Calculated properties

CuInSiTe4 (I-4), Mn_Cu, 1 in 5 | DFT (PBEsol) (remark: doubtful) | substitution energy: 1.02 eV
Sc7Si2Te2 (Imm2), Ga substituting for Si, 1 in 6 | SevenNet-0 (machine-learned potential) | substitution energy: 0.52 eV
In2Ga3AlAs6 (P-4m2), Sn_Ga (site 2 of 2), 1 in 6 | hybrid DFT (HSE06) (remark: doubtful: it includes the strain energy of another functional's geometry) | substitution energy: 1.56 eV
Ba2YInSe5 (P2_1), As_Se (next to 1 Y), 1 in 20 | r2SCAN+D3(BJ)-ATM (remark: doubtful: it includes the strain energy of another functional's geometry) | substitution energy: 2.78 eV
In3B3P5As (P3m1), Cd_In (site 2 of 3), 1 in 9 | PET-OMat-S (machine-learned potential) | substitution energy: 0.17 eV
A15 V3Ir (Pm-3n), As_Ir, 1 in 8 | DFT (PBEsol) | substitution energy: 0.30 eV
Ba2CuGa3Ge4 (C222), Zn_Ga (4-fold site), 1 in 9 | DFT (r2SCAN) | substitution energy: -0.16 eV
Cu2ZnSiS4 (Pc), Pb_Cu (site 2 of 2), 1 in 8 | DFT (r2SCAN) | substitution energy: 2.63 eV
SrPt4In (F-43m), Al substituting for In, 1 in 4 | DFT-LDA | substitution energy: 0.27 eV
Ba2Au4ZnGa3 (C222), Si_Ga (4-fold site), 1 in 9 | r2SCAN+rVV10 | substitution energy: 0.17 eV
Ag2HgSiS4 (Pmn2_1), Cu_Hg, 1 in 4 | SevenNet-0+D3(BJ) (machine-learned potential) | substitution energy: 0.01 eV
ZrGe2N4 (R3m), Ga substituting for Ge (3-fold site), 1 in 8 | DFT (PBEsol) | substitution energy: 0.53 eV
Nb10Ga6C (P-31m), Si substituting for Ga, 1 in 12 | r2SCAN+SOC (remark: doubtful: it includes the strain energy of another functional's geometry) | substitution energy: -0.90 eV
Nb2CSb (R-3m), Sn_Sb, 1 in 13 | r2SCAN+D3(BJ) (remark: doubtful) | substitution energy: 0.13 eV
ferroelectric LiNbO3 (R3c), Au_Li, 1 in 8 | r2SCAN+D3(BJ) (remark: doubtful: it includes the strain energy of another functional's geometry) | substitution energy: 5.89 eV
W2B (I4/mcm), F_B, 1 in 8 | DFT (PBEsol) | substitution energy: 3.52 eV
La2Pt4NiGa3 (C222), Si_Ga (5-fold site), 1 in 9 | r2SCAN+SOC (remark: doubtful: it includes the strain energy of another functional's geometry) | substitution energy: -0.52 eV
Cd4HgO5 (C2/m), N_O (next to 6 Cd), 1 in 15 | DFT-LDA (remark: doubtful: it includes the strain energy of another functional's geometry) | substitution energy: 4.20 eV
MgCd7Se3Te5 (Cm), As_Se (site 1 of 2), 1 in 6 | DFT (PBEsol) | substitution energy: 1.90 eV
Lu3Au3Sb4 (I-43d), P_Sb, 1 in 16 | GAM | substitution energy: 0.41 eV
Ti3AuH3 (Pm-3n), Mo_Ti, 1 in 12 | PET-OMAD-S (machine-learned potential) | substitution energy: 1.13 eV
Ni6SnSe2 (Cm), Ga_Sn, 1 in 4 | DFT (PBEsol) | substitution energy: -0.48 eV
MgSc3Au2 (Pmc2_1), In_Mg, 1 in 4 | DFT-LDA (remark: doubtful: it includes the strain energy of another functional's geometry) | substitution energy: -0.29 eV
La2Pd3AuSb4 (C222), Pb substituting for Sb (site 2 of 3), 1 in 12 | PET-OMat-S (machine-learned potential) | substitution energy: 0.54 eV